Computed values

compound; symmetry; case; theory; result
Ga2ZnSiSb4; I-42m, tetragonal; temperature: 600, bands: hse06, carriers: electrons, doping: 19; AMSET without the carriers' screening of phonons (r2SCAN's bands fitted to HSE06's, with spin-orbit coupling); "share of polar phonons in the pure crystal's scattering of electrons at 600 K 60 %; rate at which polar phonons scatter electrons in the pure crystal at 600 K 8.1 per ps; conductivity with 10¹⁹ electrons per cm³ at 600 K by AMSET 588 S/cm; Seebeck coefficient with 10¹⁹ electrons per cm³ at 600 K by AMSET -277 μV/K"
GeAsSe; Pnna, orthorhombic; -; AMSET without the carriers' screening of phonons (r2SCAN's bands fitted to HSE06's, with spin-orbit coupling); "share of polar phonons in the pure crystal's scattering of electrons at 600 K 89 %; ratio of the best axis's peak power factor with electrons at 600 K by AMSET to the worst axis's at that doping 1.3; peak power factor with electrons at 600 K by AMSET along the best axis 14.7 μW/(cm K²); conductivity with 10¹⁹ electrons per cm³ at 600 K by AMSET 51 S/cm; mobility with 10¹⁹ electrons per cm³ at 600 K by AMSET 32 cm²/(V s)"
CdTe2; Pa-3, cubic; temperature: 600, bands: hse06, carriers: electrons, doping: 19; AMSET without the carriers' screening of phonons (r2SCAN's bands fitted to HSE06's, with spin-orbit coupling); "share of polar phonons in the pure crystal's scattering of electrons at 600 K 87 %; rate at which polar phonons scatter electrons in the pure crystal at 600 K 125.1 per ps; Seebeck coefficient with 10¹⁹ electrons per cm³ at 600 K by AMSET -413 μV/K"
BeGeSb2; I-42d, tetragonal; -; AMSET without the carriers' screening of phonons (r2SCAN's bands fitted to HSE06's, with spin-orbit coupling); "share of polar phonons in the pure crystal's scattering of electrons at 600 K 92 %; ratio of the best axis's peak power factor with electrons at 600 K by AMSET to the worst axis's at that doping 1.9; peak power factor with electrons at 600 K by AMSET along the best axis 72.8 μW/(cm K²); conductivity with 10¹⁹ electrons per cm³ at 600 K by AMSET 454 S/cm; mobility with 10¹⁹ electrons per cm³ at 600 K by AMSET 282 cm²/(V s)"
ordered Sn0.5Ge0.5S; Cmcm, orthorhombic; -; AMSET without the carriers' screening of phonons (r2SCAN's bands fitted to HSE06's, with spin-orbit coupling); "share of polar phonons in the pure crystal's scattering of electrons at 600 K 94 %; ratio of the best axis's peak power factor with electrons at 600 K by AMSET to the worst axis's at that doping 5.5; peak power factor with electrons at 600 K by AMSET along the best axis 17.1 μW/(cm K²); conductivity with 10¹⁹ electrons per cm³ at 600 K by AMSET 35 S/cm; mobility with 10¹⁹ electrons per cm³ at 600 K by AMSET 22 cm²/(V s)"
ordered Mg0.25Cd0.5Zn0.25O; Imma, orthorhombic; -; AMSET without the carriers' screening of phonons (r2SCAN's bands fitted to HSE06's, with spin-orbit coupling); "share of polar phonons in the pure crystal's scattering of electrons at 600 K 99 %; ratio of the best axis's peak power factor with electrons at 600 K by AMSET to the worst axis's at that doping 1.0; peak power factor with electrons at 600 K by AMSET along the best axis 2.2 μW/(cm K²); conductivity with 10¹⁹ electrons per cm³ at 600 K by AMSET 61 S/cm; mobility with 10¹⁹ electrons per cm³ at 600 K by AMSET 38 cm²/(V s)"
Bi3LuSr3; R3c, rhombohedral; -; AMSET without the carriers' screening of phonons (r2SCAN's bands fitted to HSE06's, with spin-orbit coupling); "share of polar phonons in the pure crystal's scattering of electrons at 600 K 93 %; ratio of the best axis's peak power factor with electrons at 600 K by AMSET to the worst axis's at that doping 5.5; peak power factor with electrons at 600 K by AMSET along the best axis 16.1 μW/(cm K²); conductivity with 10¹⁹ electrons per cm³ at 600 K by AMSET 24 S/cm; mobility with 10¹⁹ electrons per cm³ at 600 K by AMSET 14 cm²/(V s)"
Ag5YBa2S6; C2/m, monoclinic; -; AMSET without the carriers' screening of phonons (r2SCAN's bands fitted to HSE06's, with spin-orbit coupling); "share of polar phonons in the pure crystal's scattering of electrons at 600 K 99 %; ratio of the best axis's peak power factor with electrons at 600 K by AMSET to the worst axis's at that doping 6.0; peak power factor with electrons at 600 K by AMSET along the best axis 8.6 μW/(cm K²); conductivity with 10¹⁹ electrons per cm³ at 600 K by AMSET 14 S/cm; mobility with 10¹⁹ electrons per cm³ at 600 K by AMSET 8 cm²/(V s)"